Simulation summary

PBEsol gives Al₂Ba₃Hf₃ in P-4m2, #115 a formation enthalpy of 0.42 eV per atom.

PBE predicts that CoNiGeSi in Pm (-2.4% uniaxial strain along [100]) has a lattice parameter along the a axis of 5.150 Å, a lattice parameter b of 3.371 Å, a unit-cell parameter c of 5.866 Å, a density ρ of 7.120 g/cc, a mean nearest-neighbour distance of 2.306 Å and a shortest Si nearest-neighbour distance of 2.271 Å.

PBEsol gives O₄TiV in Pnc2, #30 a d_max from V to its first coordination shell of 2.008 Å.

r2SCAN predicts that AlO₆Sc₂Y in R32, #155 has a formation enthalpy of -3.51 eV per atom.

PBEsol predicts that TaNbCo4 in R-3m (+3% biaxial strain in the (0001) plane) (remark: doubtful) has an energy relative to the unstrained structure of 30.94 meV/atom.

LDA predicts that TaCo7 in P4/mmm (on the lattice of MnCo7) has a DOS near EF (about ±0.2 eV) of 1.424 states/eV per atom, a spin polarization near the Fermi level of 6.23 % and a largest atomic spin magnetic moment of 1.448 μ_B.

PBE+D3(BJ) gives Mo₂NbS₈W in P3m1, #156 (-1% biaxial strain in the (0001) plane) an atomic volume of 17.3 Å^3/atom.

r²SCAN+rVV10 gives ordered W₀.₇₅Mo₀.₂₅O₂ in P-6m2, #187 a formation enthalpy of -2.09 eV per atom.

MACE-MPA-0 (machine-learned potential) predicts that Cu₂GeO₂ in C2/c, #15 has an atomic volume of 13.3 Å^3/atom.

PET-MAD-S 1.6 (machine-learned potential) gives Cl₆Li₅Na in C2/m, #12 (remark: without LO-TO splitting) a top zone-centre optical mode of 395 cm⁻¹.

PBE gives Co₅Fe₄Ni in Cmmm, #65 a calculated band-gap energy of 0.00 eV.

PBE predicts that ordered Zr₀.₂₅Ti₀.₇₅Si in Pm, #6 (-2% uniaxial strain along [010]) has a DOS near EF (about ±0.2 eV) of 0.325 states/eV per atom, an energy relative to the unstrained structure of 4.299 meV/atom and a uniaxial stress σ (positive in tension) of -4.020 GPa.